Compound	Space group	Method	Result
YZr₂In	Cmcm, #63	r2SCAN	second-order elastic constant C11 75.3 GPa; second-order elastic constant C12 53.0 GPa; second-order elastic constant C13 69.1 GPa; second-order elastic constant C22 139 GPa; second-order elastic constant C23 39.0 GPa; second-order elastic constant C33 98.1 GPa
SrLa₂Bi₉	P4/mmm, #123	r²SCAN+rVV10	second-order elastic constant C11 66.7 GPa; second-order elastic constant C12 49.9 GPa; second-order elastic constant C13 48.2 GPa; second-order elastic constant C33 65.8 GPa; second-order elastic constant C44 22.5 GPa; second-order elastic constant C66 25.6 GPa
Zr₉VO₂₀	P1, #1	r²SCAN+U	second-order elastic constant C45 -10.2 GPa; second-order elastic constant C46 -0.5 GPa; second-order elastic constant C56 -12.6 GPa
IrTe₆Br₃	R-3c, #167	r²SCAN+rVV10	second-order elastic constant C11 38.3 GPa; second-order elastic constant C12 12.3 GPa; second-order elastic constant C13 13.9 GPa; second-order elastic constant C33 66.3 GPa; second-order elastic constant C44 8.2 GPa; second-order elastic constant C14 6.5 GPa
SeS	C2, #5	r²SCAN+rVV10	second-order elastic constant C44 3.4 GPa; second-order elastic constant C55 14.8 GPa; second-order elastic constant C66 4.6 GPa; second-order elastic constant C15 1.7 GPa; second-order elastic constant C25 -0.9 GPa; second-order elastic constant C35 -0.6 GPa
AuSbOS	P2₁, #4	r2SCAN	second-order elastic constant C44 3.2 GPa; second-order elastic constant C55 5.4 GPa; second-order elastic constant C66 9.1 GPa; second-order elastic constant C15 0.4 GPa; second-order elastic constant C25 2.4 GPa; second-order elastic constant C35 4.2 GPa
ScTiMo₂C₃	Cm, #8	r2SCAN	second-order elastic constant C11 389 GPa; second-order elastic constant C12 130 GPa; second-order elastic constant C13 125 GPa; second-order elastic constant C22 392 GPa; second-order elastic constant C23 93.1 GPa; second-order elastic constant C33 319 GPa
KSr₂Cd₂Sb₃	Pnma, #62	r²SCAN+rVV10	second-order elastic constant C11 63.3 GPa; second-order elastic constant C12 18.2 GPa; second-order elastic constant C13 17.5 GPa; second-order elastic constant C22 77.3 GPa; second-order elastic constant C23 22.3 GPa; second-order elastic constant C33 64.2 GPa
YCoB₄	Pbam, #55	r2SCAN	second-order elastic constant C44 148 GPa; second-order elastic constant C55 155 GPa; second-order elastic constant C66 228 GPa
ZnSc₂GeO₆	R3, #146	r2SCAN	second-order elastic constant C15 0.0 GPa
Ni3VSe2S2	Cmm2	r2SCAN	second-order elastic constant C11 73.8 GPa; second-order elastic constant C12 41.8 GPa; second-order elastic constant C13 21.3 GPa; second-order elastic constant C22 88.5 GPa; second-order elastic constant C23 26.0 GPa; second-order elastic constant C33 96.0 GPa
BiScTe₃	R3m, #160	r²SCAN+rVV10	second-order elastic constant C11 72.2 GPa; second-order elastic constant C12 20.0 GPa; second-order elastic constant C13 16.2 GPa; second-order elastic constant C33 43.2 GPa; second-order elastic constant C44 18.7 GPa; second-order elastic constant C14 -7.4 GPa